Formula & Symmetry & Method & Result & observed \\
\hline
Nb$_{2}$Mo$_{2}$Ge$_{3}$Si$_{5}$ & Amm2, No. 38 & revTPSS & electronic density of states near the Fermi level (within about 0.4 eV) 0.298 states/eV per atom & - \\
FePt$_{3}$ & P4/mmm, No. 123 & PW91 & electronic density of states near the Fermi level (within about 0.4 eV) 0.995 states/eV per atom; maximum site-projected spin moment 3.162 μ_B & FePt3 (Cu3Au type, Pm-3m): ordered moment = 3.3 μB (for Fe, 0 K, saturation moment) \\